Computed values

Calculations on a (0001) slab of SrC18 in P-62m (outermost layer a half-occupied layer of Sr, subsurface 6 C) with r²SCAN+rVV10 yield a displacement of surface strontium atoms away from the middle of the slab of -0.01 Å.
Calculations on a (100) slab of HfCuSi2 in P4/nmm (outermost layer HfCuSi2, subsurface HfCuSi2) with r2SCAN meta-GGA yield a displacement of surface hafnium atoms away from the middle of the slab of -0.11 Å and a displacement of surface copper atoms away from the middle of the slab of -0.04 Å.
Calculations on a (001) slab of MoO(PO4) in P4/n (outermost layer O, subsurface Mo and 4 O) with r²SCAN+U+rVV10 yield a displacement of surface oxygen atoms away from the middle of the slab of 0.10 Å.
Calculations on a (001) slab of W3Mo in P2/m (outermost layer a half-occupied layer of Mo, subsurface W) with r2SCAN meta-GGA yield a displacement of surface molybdenum atoms away from the middle of the slab of -0.22 Å.
With r²SCAN+U, we obtain for a (110) slab of vanadium dioxide (VO2) in Pca21 (outermost layer O, subsurface V) a displacement of surface oxygen atoms away from the middle of the slab of 0.25 Å.
With r2SCAN meta-GGA, we obtain for a (110) slab of Na14LiBa14N6 in Fm-3m (outermost layer 2 Ba, subsurface a half-occupied layer of Na and 2 Ba) a displacement of surface barium atoms away from the middle of the slab of -0.22 Å.
Calculations on a (0001) slab of Ba3Ga2Al3 in P63/mmc (outermost layer a half-occupied layer of Ba, subsurface Ga) with r2SCAN meta-GGA yield a displacement of surface barium atoms away from the middle of the slab of -0.70 Å.
With r²SCAN+rVV10, we obtain for a (10-1) slab of C16H26Cu2N4O12 in P-1 (outermost layer H (out of CH3O2), subsurface H (out of H2O), CH (out of CH2O), H, C, H, 2 H, H, O, HO (out of CH2O), C, HO (out of H2O), C3N, CH2O2 (out of CH3O2) and O) a displacement of surface hydrogen atoms away from the middle of the slab of -0.15 Å.
With r2SCAN meta-GGA, we obtain for the (0001) surface of CaZn2P2 in P-3m1 (ending in Zn over P) a displacement of surface zinc atoms away from the middle of the slab of -0.24 Å.
Calculations on a (10-11) slab of sodium arsenide (Na3As) in P63/mmc (outermost layer Na, subsurface 2 Na) with r2SCAN meta-GGA yield a displacement of surface sodium atoms away from the middle of the slab of -0.36 Å.
With r2SCAN meta-GGA, we obtain for a (110) slab of Mg4RhCu in I422 (outermost layer a half-occupied layer of Mg, subsurface Mg) a displacement of surface magnesium atoms away from the middle of the slab of -0.18 Å.
With r2SCAN meta-GGA, we obtain for a (130) slab of BiTi8O7 in Cmmm (outermost layer a half-occupied layer of Bi, subsurface O) a displacement of surface bismuth atoms away from the middle of the slab of 0.03 Å.